Ca2Ni3AgSb4 (P-4m2), Pt substituting for Ag, 1 in 4 by DFT-PBEsol -> substitution energy -0.9 eV
CaY2ZrO6 (R3), Ba_{Y} center (site 2 of 2), 1 in 8 by r2SCAN+D3(BJ) -> substitution energy 5.2 eV
ζ-Nb2O5, Lu_{Nb} center, 1 in 8 by vdW-DF (remark: doubtful: it includes the strain energy of another functional's geometry) -> substitution energy 2.5 eV
Zr2Si (I4/mcm), Pd_{Si} center, 1 in 8 by PET-OMat-S (machine-learned potential) -> substitution energy 1.3 eV
Ga2S2Te (I4_1md), Cl_{Te} center, 1 in 6 by hybrid DFT (HSE06) (remark: doubtful) -> substitution energy 0.6 eV
monoclinic intermetallic Cs3RbHg2Sn2 (Pm), potassium incorporated on the rubidium sublattice, 1 in 4 by hybrid DFT (HSE06) -> substitution energy 0.0 eV
Ti2NbSn (P4_2/mmc), Zr_{Nb} center, 1 in 8 by SOGGA11 (remark: doubtful: it includes the strain energy of another functional's geometry) -> substitution energy -0.3 eV
PdZnF6 (R-3), Ga substituting for Zn, 1 in 4 by hybrid DFT (HSE06) (remark: doubtful: it includes the strain energy of another functional's geometry) -> substitution energy -1.1 eV